| compound | space group | system | method | remark | result |
|---|---|---|---|---|---|
| substitutional germanium at the Zr site in the 180° polarization domain wall lying on (010) in Pca2_1 ZrO₂ | - | with the tetragonal pattern kept and the polar layers in register, charge 0, defect at (0, 0, 0) of the non-polar parent's cell, one defect per 54 Å² of wall, wall moving with oxygen staying in its cation tetrahedron | HSE06 on r²SCAN+rVV10 geometries | not checked against measurements; the wall slides freely from some places | overall energy barrier for the domain wall to pass the defect, easier direction 0.702 eV; overall migration barrier of the domain wall past the defect in the harder direction 0.703 eV |
| diamond-structure Si (Fd-3m) in which In replaces 0.463% of the atoms (N_In = 2.3×10²⁰ cm⁻³) | - | periodic array of neutral dopants, at the undoped r2SCAN lattice, no spin-orbit coupling | DFT (r2SCAN) | not checked against measurements | doping-induced shift of the lowest sublevel of the split valence band edge -0.320 eV; spectral weight (SW) of the lowest of the levels split from the top of the valence band 13 %; change in energy with doping of the next-to-lowest level arising from valence band edge splitting 0.083 eV; SW of the 2nd-lowest VBM sublevel 85 % |
| Nb2 cluster on Cu(111) | - | lowest form found, unreacted with the surface | DFT (PBEsol) | the same calculation in r2SCAN+rVV10 missed its lab check; the program warned about an electronic state | cluster binding energy per atom with respect to atoms in vacuum (> 0 if bound) 5.47 eV |
| zirconium diboride (ZrB₂) | P6/mmm, no. 191 | copper interstitial migration | RPBE on r²SCAN geometries | not checked against measurements | E_m in the (001) plane 2.54 eV; migration barrier in all three dimensions 2.62 eV; energy of the true interstitial relative to the lowest-energy configuration, in which it occupies a host site 2.27 eV; direct interstitial hopping barrier (no intermediate substitutional configuration) 0.27 eV |
| amorphous Al2O3 with 7.2 OH per nm² | - | Mo(CO)6 adsorbed on a full inhibitor layer of benzotriazole (bound by benzotriazole + OH* → C6H4N3* + H2O; 3.6 per nm²), less one molecule per cell,, 1.11 nm² cell, gas at 10 Pa | transition-state theory on rev-vdW-DF2//r²SCAN+rVV10 | not checked against measurements; one patch of a glass that a learned potential made; the slab has a lower form; with estimated vibrations | lg θ_eq for molecular adsorption at 250 °C, with no reactions considered -8.3 |
| the reaction Ru(C6H6)* + O* → Ru* + cyclo[CH(O)CHCHCHCHCH]* on Ru(10-11) | - | - | harmonic transition-state theory on r²SCAN+rVV10//rev-vdW-DF2 | the same calculation in rev-vdW-DF2 missed its lab check on barriers; the saddle is only one stage's, and another may be higher; DFT didn't follow the whole path | log10 of the forward rate coefficient in s⁻¹ per surface site at 200 °C, for unit coverages of the reactants -13.1; log10 of the forward rate coefficient in s⁻¹ per surface site at 300 °C, for unit coverages of the reactants -8.4; log10 of the forward rate coefficient in s⁻¹ per surface site at 400 °C, for unit coverages of the reactants -5.2; log10 of the reverse reaction rate per site in s⁻¹ at unit coverages and 300 °C -0.5 |
| isolated neutral Ru–La atom pair | - | lowest electronic state found, spin-unrestricted | scalar-relativistic r²SCAN | - | total spin squared ⟨S²⟩ at an interatomic distance of 0.8 Å 3.76; total spin squared ⟨S²⟩ at an interatomic distance of 0.9 Å 0.76; total spin squared ⟨S²⟩ at an interatomic distance of 1 Å 0.76; total spin squared ⟨S²⟩ at an interatomic distance of 1.1 Å 0.76; total spin squared ⟨S²⟩ at an interatomic distance of 1.2 Å 0.75; total spin squared ⟨S²⟩ at an interatomic distance of 1.3 Å 0.75 |
| SiO₂ on fully strained Si₀.₅Ge₀.₅(001) (a_∥ = a_Si) | - | Si dangling bond (backed by two Si and one Ge, a model of the Pb1 centre) near the interface, 1.0 Å into the Si0.5Ge0.5 from interface 1, total charge 0, reaction: Si• + H2 → Si-H + H | LC-ωPBE + transition-state theory with a kT/h prefactor | one path at one site in one model; the same calculation in HSE06 missed its lab check | log10 of the forward rate constant (s⁻¹) from the ZPE-corrected barrier at 125 °C -0.5; log10 of the forward rate constant (s⁻¹) from the ZPE-corrected barrier at 400 °C 5.2; log10 k_−1 (k_−1 in s⁻¹, reverse step, ZPE-corrected) at 125 °C 10.3; log10 k_−1 (k_−1 in s⁻¹, reverse step, ZPE-corrected) at 400 °C 11.6 |